Simulation summary

| formula | case | theory | remark | result |
|---|---|---|---|---|
| adsorbate-free Ru(0001) | C atom (in C7H9Ru; bonded to 3 C and Ru) of the adsorbed product of the step Ru(EtCp)2 → Ru(EtCp)* + EtCp*, surface concentration Γ = 0.99 nm⁻² | r2SCAN on r2SCAN+rVV10 geometries | the product may have lower forms | Bader charge of C (ground state) -0.08 e; Bader charge of C (with the core hole, counting its charge) -1.19 e; adsorbate's gain of Bader electrons with the core hole (which overstates the charge transfer) 0.87 |
| elementary step SiF₄* + * → SiF₃* + F* on Ir(100) | - | harmonic transition-state theory on RPBE//rev-vdW-DF2 | the reactant is unbound in this method, so this means little | log10 of the forward rate constant in s⁻¹ (200 °C) -1.0; log10 of the forward rate constant in s⁻¹ (300 °C) 1.3; log10 of the forward rate constant in s⁻¹ (400 °C) 2.9 |
| ZnO | Rh_Zn, charge q = 0, 2S = 3 | PBEsol | - | on-site force constant of Rh (softest direction) 7.4 eV/Å²; on-site force constant of Rh (intermediate direction) 7.5 eV/Å²; on-site force constant of Rh (stiffest direction) 7.5 eV/Å² |
| bilayer of GaSe-type GaInS2 (S-Ga-In-S from the bottom) on PtSe2 in AbC AccA stacking | anion positions in capital letters, lowest plane first, strained to remove the lattice mismatch | rev-vdW-DF2 with spin-orbit coupling | not checked against measurements | valence band maximum relative to the vacuum above (at 0.25 of the way from Γ to K) -5.871 eV; share of the valence band maximum on layer 1 from the bottom 82 %; share of the valence band maximum on layer 2 from the bottom 18 %; conduction band minimum relative to the vacuum above (at 0.48 of the way from Γ to M) -4.755 eV; share of the conduction band minimum on layer 1 from the bottom 92 %; share of the conduction band minimum on layer 2 from the bottom 8 % |